First-principles data

The point defect Ge_Al in ScGa2AlN4 (P-42m, No. 111) (1 out of 4) was studied in SevenNet-l3i5 (machine-learned potential), where its substitutional energy equals 2.68 eV. The point defect In_Sn (site 1 of 2) in SnGeSiN4 (Pm, No. 6) (1 out of 4) was studied in DFT-PBEsol, where its substitutional energy equals 1.51 eV. Within DFT-r2SCAN, the point defect F_O in sodium molybdate (I4_1/amd, No. 141) (1 out of 16) is found to have a substitutional energy of 0.57 eV. The point defect Bi_Te (next to 1 Cd and 3 Hg) in Cd2HgSTe2 (P3m1, No. 156) (1 out of 8) was studied in DFT-r2SCAN, where its substitutional energy equals 1.28 eV.